First-principles data

| compound | space group | case | theory | remark | result | experimental value |
|---|---|---|---|---|---|---|
| L-Mg2NF | - | - | hybrid DFT (HSE06) | - | theoretical min. direct gap 3.70 eV | - |
| Tl5Hg2I4Br5 | I4/mcm | - | r2SCAN+rVV10 | - | bulk modulus 21 GPa | - |
| Fe8Co2Si | C2/m | (101) surface | DFT (r2SCAN) | - | surface energy per unit area 2.55 J/m^2 | - |
| zinc-blende ZnS | F-43m | - | r2SCAN, without spin-orbit coupling, over all directions | - | me* 0.20 m0 | electron mass = 0.34 m_e (cubic) |
| monoclinic SrMg9Ag3 | C2/m | (11-1) facet | DFT (r2SCAN) | on the second side of (11−1), next to Ag, Mg and Sr | dissociative chemisorption energy of H2 with fragments on neighbouring sites at the r²SCAN level -0.37 eV | - |
| Cu2HgSnTe2Se2 | C2 | - | DFT (r2SCAN) | - | ρ 6.52 g/cc; formation energy with respect to competing phases 24 meV atom⁻¹; E_coh per atom 2.89 eV per atom | - |
| layered LiMoO2 | R-3m | - | DFT (r2SCAN) | - | formation energy per atom -2.01 eV per atom | - |
| hexagonal Hf5NiSn3 | P63/mcm | - | DFT (r2SCAN) | - | ρ 11.93 g/cc; formation energy with respect to competing phases 40 meV atom⁻¹; E_coh per atom 5.62 eV per atom; density of states at the Fermi level 0.79 per eV per atom | - |